Computed values

HSE predicts that Cu₂ZrNb [P4mm] has a computed band gap of 0.00 eV.
B3PW91 predicts that Cs₃FrBr₄Cl₄ [Amm2] has a computed band gap of 3.77 eV.
optB88-vdW gives Ca₈BaAs₂P₄ [P1] a computed band gap of 1.39 eV.
HSE06+D3 gives In₂Te₂BrI [Cm] a computed band gap of 2.04 eV.
HSE predicts that InAl5N4As2 [R3] (+2.4% biaxial strain in the (0001) plane, other dimensions held) has a computed band gap of 1.45 eV.
In the lab, Sb2S3 (orthorhombic) shows a band gap of 1.7 eV (0 K, approximate). HSE06+D3(BJ) gives Sb2S3 [Pmn21] a computed band gap of 2.10 eV.
rev-vdW-DF2 gives Mg₂SeCl₂ [P3̄m1] a computed band gap of 2.94 eV.
rVV10 predicts that Sn₂OH₂ [C2/m] has a computed band gap of 0.00 eV.